First-principles data

compound & space group & case & functional & remark & result \\
\hline
H diffusion along the coincidence interface of Mo(110) with N-terminated wurtzite AlN(000-1) & - & matched at 6:5 surface cells, rotated by 19.5°, AlN strained by 1.4% and -0.6% & DFT (PBEsol) & the same calculation in r2SCAN missed its lab check; an idealized interface & activation enthalpy of diffusion in the [$\bar{1}$11] direction, including any defect formation enthalpy 0.70 eV; activation enthalpy of diffusion in the [1$\bar{1}$2] direction, including any defect formation enthalpy 0.70 eV; minimum activation energy over directions, referenced to bulk diffusion 0.54 eV; effective boundary activation energy with segregation, Q$_{gb}$ + E$_{seg}$, minus the bulk activation energy (lowest-Q direction) 0.00 eV \\
OH-terminated Si(111) (one OH per top-layer Si) & - & etch step (*Si)3Si(OH) + HCl(g) → (*Si)3SiCl + H2O(g) (HCl replacing OH), 1.15 nm² cell & transition-state theory on rev-vdW-DF2//r2SCAN+rVV10 & r2SCAN+rVV10 missed its lab check on barriers; a higher saddle may lie on the way; the saddle covers only a later part of the step & base-10 logarithm of the first-order rate constant in s⁻¹ for reaction of the adsorbed reactant at 25 °C 2.3; base-10 logarithm of the first-order rate constant in s⁻¹ for reaction of the adsorbed reactant at 250 °C 6.8; base-10 logarithm of the first-order rate constant in s⁻¹ for reaction of the adsorbed reactant at 600 °C 9.2 \\
clean (001) face of TiSi$_{2}$ in the C54 structure & - & surface Ti atom (bonded to 8 Si, and to Al of the adsorbate; level with the adsorbate-free surface's top heavy atom) beside reacted AlHMe2 (split into C2H6Al (on Si and Ti) and H (on Si and Ti)), coverage 0.64 per nm² & RPBE ΔSCF on r2SCAN+rVV10 geometries & its lab check passed, but had no case like this; the thin slab distorts; the surface is metastable, as it has a lower form; other products may be lower & Ti 2p3/2 chemical shift referenced to the substrate's own Ti 2p3/2 line 0.55 eV \\
C solute at the bcc W Σ3 (110) twist boundary & - & 1.17 solute atoms per nm² & r2SCAN meta-GGA & this method missed its lab check & ΔE$_{seg}$ of the lowest-energy segregation site vs. the most stable bulk W site (negative = favourable) -1.61 eV \\
reaction TiCpCl3* → TiCpCl2* + Cl* on Al-terminated Al3Ti(110) precovered with 17.1 Al per nm² & - & 1.4 nm² cell & r2SCAN+rVV10//rev-vdW-DF2 & the same calculation in rev-vdW-DF2 missed its lab check on clean surfaces' barriers; the path may rise further; only an estimate, as no saddle converged & forward activation barrier from the adsorbed reactant 0.14 eV; TS energy vs. gas-phase reactant -0.73 eV \\
BN & F-43m & vanadium (V, which isn't a vacancy) on B's site, charge 0, spin 1, about Td symmetry, nucleus: B with 4 N at 1.56 to 1.57 Å, 4.42 Å from the atom with the most spin, mean of 12 alike & PBEsol on HSE06 geometries & - & isotropic ¹¹B hyperfine coupling constant 0.00 MHz; ¹¹B anisotropic hyperfine constant b (A∥ = a + 2b) 0.27 MHz; nuclear quadrupole coupling constant of ¹¹B 0.02 MHz; Voronoi spin population of the atom 0.000 electrons \\
aniline adsorbed on β-Si3N4(0001) with 6.0 Si-H and 6.0 NH per nm² & - & coverage 0.67 per nm², intact & RPBE-D3//r2SCAN+rVV10 & not checked against measurements & electronic adsorption energy ΔE$_{ads}$, exothermic negative -0.66 eV \\
ferroelectric lithium tantalate & - & silver incorporated on the lithium sublattice & HSE06 hybrid DFT & less sure for a partly filled d or f shell; a charge may not be stable; the host's gap is unsure & (+/0) donor level above the valence band 1.66 eV; (+/0) donor level below the conduction band 3.76 eV \\
diamond-cubic Ge & Fd-3m & Bi on Ge's site next to N on Ge's site, at the measured lattice, charge 0 & r2SCAN meta-GGA & such values missed their lab check; one k-point can split like atoms by about 0.3 eV & initial-state Ge 2p BE shift vs. the perfect crystal (avg. of 3 atoms, 2.5 Å from defect center) 0.50 eV; initial-state Ge 2p BE shift vs. the perfect crystal (avg. of 3 atoms, 3.6 Å from defect center) -0.13 eV; initial-state Ge 2p BE shift vs. the perfect crystal (avg. of 6 atoms, 3.9 Å from defect center) 0.14 eV; initial-state Ge 2p BE shift vs. the perfect crystal (avg. of 3 atoms, 4.6 Å from defect center) -0.11 eV \\
gaseous Fe(O2CH)2 & - & name: bis(formato)iron & binary-encounter-Bethe (BEB) theory on G0W0 levels//ωB97X-D3(BJ) & not checked against measurements & total cross section for ionization by electron impact at 70 eV 12.8 Å²; total cross section for ionization by electron impact at 100 eV 13.3 Å²; total cross section for ionization by electron impact at 200 eV 11.8 Å²; total cross section for ionization by electron impact at 500 eV 7.64 Å²; total cross section for ionization by electron impact at 1000 eV 4.84 Å² \\
second intermediate in the aqueous cleavage of the Si-As bond of SiF3-AsH2 (a cluster model of arsenic-doped silicon) by OH⁻ & - & 3 further explicit waters, etchant at 1 mol/L, associative path; at this point: with the bond broken and a new group on the center & B3LYP-D4/C-PCM & - & Si–As(leaving group) distance 4.119 Å; Si-O bond length (entering group) 1.578 Å; angle θ between the newly formed bond and the bond to the leaving group (LG) 84 deg \\
the reaction Rh(hfac)(CO)2(g) + 1/2 N2H4(g) → Rh(s) + 2 CF3CHO(g) + HCN(g) + 2 CO(g) & - & hfac: hexafluoroacetylacetonate & ωB97M-V with measured sublimation enthalpies & this method missed its lab check & enthalpy change of the reaction at 298 K 1.68 eV \\
first intermediate in the aqueous cleavage of the Si-N bond of Si(NHSiH3)2(NH2)-NH2 (a cluster model of silicon nitride) by F⁻ with NH4⁺ & - & 3 further explicit waters, etchant at 1 mol/L, its parts already together, associative path; at this point: adduct & B3LYP-D4/C-PCM & - & Si–N(leaving group) distance 1.759 Å; Si-F bond length (entering group) 1.745 Å; angle θ between the newly formed bond and the bond to the leaving group (LG) 90 deg \\
alpha-aluminum oxide & R$\bar{3}$c, rhombohedral & platinum incorporated on the aluminum sublattice, net spin 1 μB at charge 0 and 2 μB at charge -1 & r2SCAN meta-GGA & such values missed their lab check & lattice relaxation energy in charge state 0, starting from the relaxed structure of charge state -1 1.52 eV; HR factor, q = 0, starting at the q = -1 geometry 28; energy of the effective phonon mode at charge 0, 1D configuration coordinate for the 0/-1 transition 47 meV; lattice relaxation energy in charge state -1, starting from the relaxed structure of charge state 0 1.64 eV; HR factor, q = -1, starting at the q = 0 geometry 32; energy of the effective phonon mode at charge -1, 1D configuration coordinate for the 0/-1 transition 43 meV \\
second transition state in the aqueous oxidation of the Si-Si bond of Si(SiH3)2F-SiH3 (a cluster model of silicon) by H2O2 with F⁻ & - & 3 further explicit waters, etchant at 1 mol/L, its parts already together, multistep oxidation; at this point: Si-O forms, Si-Si breaks, O-O breaks and 2 H transfers & ωB97M-V/SMD//B3LYP-D4 & - & Si-Si Wiberg bond order (bond to the leaving group) 0.68; partial charge on the central Si from IAO population analysis 0.77 e; partial charge on the leaving silicon from intrinsic atomic orbital analysis 0.29 e \\
reaction Ir(Me-amd)(CO)2* → Ir(CO)2* + Me-amd* on Ir(111) precovered with 1.9 Me-amd per nm² & - & 1.61 nm² cell, Me-amd: N,N'-dimethylacetamidinate & harmonic transition-state theory on optB88-vdW//rev-vdW-DF2 & the same calculation in rev-vdW-DF2 missed its lab check on clean surfaces' barriers; DFT didn't follow the whole path; may be too fast, as any rise to the separated fragments isn't counted & log10(k$_{f}$/s⁻¹) at 200 °C 11.4; log10(k$_{f}$/s⁻¹) at 300 °C 11.9; log10(k$_{f}$/s⁻¹) at 400 °C 12.2; base-10 logarithm of the reaction probability per incident gas molecule at 300 °C, if not blocked by the layer 0.0 \\
reaction Ni(iPr-amd)2* → Ni(iPr-amd)* + iPr-amd* on Ni/Si-terminated NiSi(111) precovered with 2.6 Si per nm² & - & 1.54 nm² cell, iPr-amd: N,N'-diisopropylacetamidinate & r2SCAN+rVV10//rev-vdW-DF2 & the same calculation in rev-vdW-DF2 missed its lab check on clean surfaces' barriers; the surface itself rearranges; the layer rearranges into a higher form than its reference, and a lower one may exist; the path may rise further; only an estimate, as no saddle converged & forward activation barrier from the adsorbed reactant 1.55 eV \\
amorphous InGaZnO_x (In/Ga/Zn molar ratio 1/4/1) & - & O atom (bonded to 3 Ga at 1.84 to 1.87 Å), defect-free, quenched sample 3 & HSE06 on r2SCAN geometries & such values missed their lab check; a learned potential made the glass & ¹⁷O quadrupole coupling constant (C_Q) 6.25 MHz \\
loss of one H atom from adsorbed CH$_{3}$N(CH$_{3}$)CH$_{2}$CH to the Co/Si-terminated CoSi$_{2}$(110) surface, leaving CH$_{3}$N(CH$_{3}$)CHCH* and H* & - & - & rev-vdW-DF2 & not checked against measurements & ΔE$_{r}$ (each adsorbed species calculated separately) 0.20 eV \\
GaN(10$\bar{1}$0) passivated with one NH$_{2}$ group on every outermost Ga and one H atom on every outermost N & - & band of the rock of CH3 bonded to Si (the highest in wavenumber of 3 such; 3 modes per cell) at the reacting site after the step N-H* + SiMe3(NMe2) → N-SiMe3* + HNMe2, 1.0 nm² cell & DFT (PBEsol) & not checked against measurements; another conformer than in r2SCAN+rVV10; the product may have lower forms & integrated IR absorption intensity per cell, polarised along the surface normal 14 km/mol \\
Al(CH$_{3}$O)I* → AlI* + CH$_{3}$O* on D0₂₃ ZrAl$_{3}$(110) (Al-terminated) & - & - & harmonic transition-state theory on optB88-vdW//rev-vdW-DF2 & the same calculation in rev-vdW-DF2 missed its lab check on barriers & log10(k$_{f}$/s⁻¹) at 200 °C 4.7; log10(k$_{f}$/s⁻¹) at 300 °C 6.0; log10(k$_{f}$/s⁻¹) at 400 °C 7.0; log10 of the backward rate constant in site⁻¹ s⁻¹ at 300 °C and unit coverages 8.9 \\
interstitial H near the interface of Al2O3 on Al0.25Ga0.75N(0001) & - & 2.4 Å into the Al0.25Ga0.75N from interface 2, the N face, (000-1), of Al0.25Ga0.75N against Al2O3, bonded to 1 N at charge +1, bonded to 2 Al + 1 Ga at charge -1 & TASK & one site in one model; one charge is only metastable; the same calculation in HSE06 missed its lab check & thermodynamic charge transition level ε(+1/0) referenced to the Al$_{0.25}$Ga$_{0.75}$N valence band maximum 4.25 eV \\
C$_{2}$H$_{6}$ on clean In$_{0.5}$Ga$_{0.5}$As(110) & - & coverage 0.69 per nm², intact & ωB97M-V//r2SCAN+rVV10 & the same calculation in r2SCAN+rVV10 missed its lab check; the alloy is an ordered stand-in & electronic adsorption energy ΔE$_{ads}$, exothermic negative -0.34 eV \\
Ga_Si near the Si$_{3}$N$_{4}$/Al$_{0.25}$Ga$_{0.75}$N polar-face interfaces & - & 1.7 Å into the amorphous Si3N4 from interface 1, the metal face, (0001), of Al0.25Ga0.75N against Si3N4, at a site bonded to 4 N & HSE06 hybrid DFT & one site in one model & net spin moment of the cell at charge 0 1 μB; closest-neighbor bond length of the Ga atom, to N, charge state 0 1.875 Å; IAO partial charge on Ga (charge state 0) 0.89 e; Hirshfeld spin population of the most spin-polarized atom, N, charge state 0 0.61 μB \\